Simulation summary

With GGA-PBEsol, we obtain for Ag2 Pd1 Y3 (space group P-3m1) (remark: without LO-TO splitting) a top optical phonon of 154 cm⁻¹. Calculations on Ta3Ni4 (space group I4/mmm) with GGA-PBEsol (remark: without LO-TO splitting) yield a top optical phonon of 247 cm⁻¹. Calculations on La2CoCuO6 (space group R-3) with SevenNet-l3i5 (machine-learned potential) (remark: without LO-TO splitting) yield a top optical phonon of 480 cm⁻¹. With GGA-PBEsol, we obtain for YCuSTe (space group P21/c) (remark: without LO-TO splitting) a top optical phonon of 308 cm⁻¹. Calculations on As2 B1 Ga2 Sb1 (space group Imm2) with PET-MAD-S 1.6 (machine-learned potential) (remark: without LO-TO splitting) yield a top optical phonon of 583 cm⁻¹. Calculations on Ir1 Mo1 O6 Ru1 (space group P3m1) with SevenNet-l3i5 (machine-learned potential) (remark: without LO-TO splitting) yield a top optical phonon of 666 cm⁻¹. Calculations on Ca4 Se5 Y1 (space group I4/m) with SevenNet-0 (machine-learned potential) (remark: without LO-TO splitting) yield a top optical phonon of 169 cm⁻¹. With GGA-PBEsol, we obtain for Br6 Cr1 Li1 Rb2 (space group P-3m1) (remark: without LO-TO splitting) a top optical phonon of 331 cm⁻¹. Calculations on Ba1 In1 Pt2 (space group R-3m) with GGA-PBEsol (remark: without LO-TO splitting) yield a top optical phonon of 189 cm⁻¹. With GGA-PBEsol, we obtain for Al1 Co3 Nb2 (space group P6_3/mmc) (remark: without LO-TO splitting) a top optical phonon of 455 cm⁻¹. With GGA-PBEsol, we obtain for ordered In0.2Ga0.2Al0.6P (space group Imm2) (remark: without LO-TO splitting) a top optical phonon of 460 cm⁻¹. Calculations on Bi1 Ta1 Ti2 (space group P4/mmm) with PET-OMAD-S (machine-learned potential) (remark: without LO-TO splitting) yield a top optical phonon of 219 cm⁻¹. Calculations on Fe1 Ir3 Ru1 (space group C2/m) with GGA-PBEsol (remark: without LO-TO splitting) yield a top optical phonon of 279 cm⁻¹. With EAM (force field), we obtain for Fe5 Pd1 Pt4 (space group P4/mmm) (remark: without LO-TO splitting) a top optical phonon of 237 cm⁻¹. Calculations on Ba1 Cu2 Si1 (space group P6_3/mmc) with MACE-MPA-0 (machine-learned potential) (remark: without LO-TO splitting) yield a top optical phonon of 281 cm⁻¹. With GGA-PBEsol, we obtain for Ge1 Pd1 Y2 (space group Amm2) (remark: without LO-TO splitting) a top optical phonon of 197 cm⁻¹. Calculations on Pb4 S1 Se4 Sn1 (space group C2/m) with GGA-PBEsol (remark: without LO-TO splitting) yield a top optical phonon of 183 cm⁻¹. Calculations on As3 B1 Ga4 Sb2 (space group R3m) with GGA-PBEsol (remark: without LO-TO splitting) yield a top optical phonon of 538 cm⁻¹. Calculations on Fe2Co2Ni (space group I4mm) with PET-OMat-S (machine-learned potential) (remark: without LO-TO splitting) yield a top optical phonon of 284 cm⁻¹. Calculations on Ca1 Ir1 Sn1 (space group P4/nmm) with MACE-MPA-0 (machine-learned potential) (remark: without LO-TO splitting) yield a top optical phonon of 164 cm⁻¹. Calculations on Ni2Al5 (space group C2/c) with GGA-PBEsol (remark: without LO-TO splitting) yield a top optical phonon of 427 cm⁻¹. With rVV10, we obtain for Cl2 Co1 O8 (space group R-3) (remark: without LO-TO splitting) a top optical phonon of 1200 cm⁻¹. With GGA-PBEsol, we obtain for Ba2 In1 Mg6 (space group C2/m) (remark: without LO-TO splitting) a top optical phonon of 259 cm⁻¹. With GGA-PBEsol, we obtain for Pt2 Rh1 Ru5 (space group P3m1) (remark: without LO-TO splitting) a top optical phonon of 279 cm⁻¹.